Computed values

With harmonic transition-state theory on rev-vdW-DF2, we obtain for the reaction SiBrCl2* → SiCl2* + Br* on Si/Ti-terminated C54-TiSi2(131) (axes a < b < c) (remark: this method missed its lab check on barriers) a decadic logarithm of the forward rate coefficient in s⁻¹ at 200 °C of 12.4, a decadic logarithm of the forward rate coefficient in s⁻¹ at 300 °C of 12.4, a decadic logarithm of the forward rate coefficient in s⁻¹ at 400 °C of 12.5 and a base-10 logarithm of the per-site reverse rate constant in s⁻¹ at 300 °C and unit coverages of 2.9. With ωB97M(2) with measured sublimation enthalpies and rev-vdW-DF2's formation energy of the solid, we obtain for the reaction Ni(tmeda)Cl2(g) + 5/2 SiH3CH3(g) → NiSi2(s) + tmeda(g) + 1/2 SiCl4(g) + 5/2 H2(g) + 5/2 CH4(g) (tmeda: tetramethylethylenediamine) (remark: the same calculation in ωB97M-V missed its lab check) a heat of reaction at 298 K (ΔH) of -2.02 eV. With ωB97M-V//r2SCAN+rVV10, we obtain for HCl adsorbed on Si(100)-(2×1), with one Br on each dimer atom (coverage 0.85 per nm², intact) (remark: not checked against measurements) an adsorption energy, defined as E(adsorbate/surface) − E(surface) − E(free adsorbate) of -0.19 eV. With scalar-relativistic ωB97M-V, we obtain for the He–Al pair (neutral atoms, isolated) (head-on impact, CM-frame energies, lowest electronic state obtained) (remark: not checked against measurements) a distance of closest approach at 1 eV of 1.693 Å, a distance of closest approach at 3 eV of 1.319 Å, a distance of closest approach at 10 eV of 1.006 Å, a distance of closest approach at 30 eV of 0.765 Å, a distance of closest approach at 100 eV of 0.515 Å and a distance of closest approach at 300 eV of 0.3011 Å.